{"compound": "rhombohedral BaCaHP", "space_group": "R3m, no. 160", "method": "r²SCAN+rVV10", "density [g/cm³]": 3.29, "energy above competing phases [meV/atom]": 152, "cohesive energy [eV/atom]": 3.53}
{"compound": "Al4As2S3", "space_group": "Pna21", "method": "r²SCAN+rVV10", "bulk modulus [GPa]": 46}
{"compound": "orthorhombic MgTe₂", "space_group": "Pnnm, no. 58", "method": "r2SCAN", "theoretical band gap [eV]": 1.05}
{"compound": "Sr2Mg2Cu3Zn12", "space_group": "R-3m", "method": "r2SCAN", "shear modulus [GPa]": 43, "Young's modulus [GPa]": 108}
{"compound": "monoclinic NiOsTe₄", "space_group": "P2₁/c, no. 14", "method": "PBEsol", "volume [Å³/atom]": 21.5}
{"compound": "rhombohedral Ca₂La₂Li₁₂Te₃", "space_group": "R3̄m, no. 166", "system": "(101̄4) facet", "method": "r2SCAN", "work function [eV]": 2.77}
{"compound": "Ni5O8", "space_group": "R-3m", "method": "r²SCAN+U", "density [g/cm³]": 5.25, "energy above competing phases [meV/atom]": 59}
{"compound": "tetragonal Bi₂CaHf₃Pt₄Sc₂Sn₃Te", "space_group": "P4̄m2, no. 115", "method": "r2SCAN", "formation energy [eV/atom]": -1.11}
{"compound": "cubic Al₃GeNi₄", "space_group": "Im3̄m, no. 229", "method": "r2SCAN", "volume [Å³/atom]": 11.8}
{"compound": "VB4", "space_group": "Pnnm", "method": "r2SCAN", "width of the hyperbolic range of photon energy [eV]": 0.00, "chroma C*": 2, "lightness L*": 75, "redness a*": -2, "yellowness b*": -1, "least plasma energy over polarisations [eV]": 4.02}
{"compound": "Cd3Zn5Br16", "space_group": "C2", "method": "r²SCAN+rVV10", "shear modulus [GPa]": 7, "Young's modulus [GPa]": 17}
{"compound": "monoclinic AsHgO₂", "space_group": "P2₁/c, no. 14", "method": "r²SCAN+rVV10", "volume [Å³/atom]": 18.5}